Simulation summary

Compound, Symmetry, Case, Theory, Remark, Result
Zn5CdTe5Se, Cm, -, PET-MAD-S 1.6 (machine-learned potential), -, heat of formation -0.61 eV per atom
AgNi5, P4/mmm, -, DFT-PBEsol, -, average DOS within approximately ±0.2 eV of the Fermi level 1.501 states/eV per atom; spin polarisation in the vicinity of the Fermi level -76.77 %; G_Hill 81.04 GPa; VRH Young's modulus 214.0 GPa; single-crystal elastic constant C11 330.6 GPa; single-crystal elastic constant C12 106.8 GPa
Ca2BN2Cl, R-3m, -, MS-B86bl, -, heat of formation -1.45 eV per atom
Cd7Se4Te3, R3m, -, DFT (r2SCAN), -, average DOS within approximately ±0.4 eV of the Fermi level 0.225 states/eV per atom
Al5Ta3, Fmm2, -, HSEsol, -, mean atomic volume 16.4 Å^3/atom
SnZrCa2N4, P2/m, at 2 gigapascals, HSE12s, -, computed bandgap 2.35 eV
PtRuZrSc, F-43m, -, PBEsol+DMFT, -, largest long-lived d-shell local moment in the paramagnetic state 0.123 μ_B; highest instantaneous on-site magnetic moment of the d electrons 1.472 μ_B; mass enhancement m*/m 1.063
CrNb5, P4/mmm, -, WC, -, average DOS within approximately ±0.2 eV of the Fermi level 1.329 states/eV per atom
AlB2-type niobium diboride, -, -, PET-OMat-S (machine-learned potential), -, mean atomic volume 9.3 Å^3/atom
LaIrGe, P4/nmm, -, DFT (r2SCAN), -, density 10.05 g cm⁻³; mean nearest-neighbour distance 2.733 angstrom; a-axis length 4.201 angstrom; c-axis lattice parameter 7.558 angstrom; avg. NN distance at the Ir site (4 neighbors) 2.546 angstrom
Sc3La, P-6m2, -, hybrid DFT (HSE06), without LO-TO splitting, highest phonon wavenumber at q = 0 (without LO–TO splitting) 215 cm⁻¹
In4GeP2S, I-42m, -, PET-MAD-S 1.6 (machine-learned potential), without LO-TO splitting, highest phonon wavenumber at q = 0 (without LO–TO splitting) 308 cm⁻¹